DFT results

crystal, symmetry, system, method, electronic DOS in a window of about ±0.2 eV centered on the Fermi energy [states/eV per atom], mean Fermi velocity ⟨v_F⟩ [10⁵ m/s]
L12 titanium trialuminide, "Pm-3m, No. 221", "+1% uniaxial deformation along [110], cell otherwise fixed", GW (G₀W₀@PBE), 0.624, 5.224